{"formula": "Zr2NiAl3", "sg": "R-3m, No. 166", "xc": "isotropic Eliashberg theory in PBEsol", "isotropic Migdal–Eliashberg critical temperature [K]": 0.4}
{"formula": "LaNi2P2", "sg": "I4/mmm, No. 139", "xc": "isotropic Eliashberg theory in PBEsol", "isotropic Migdal–Eliashberg critical temperature [K]": 0.0}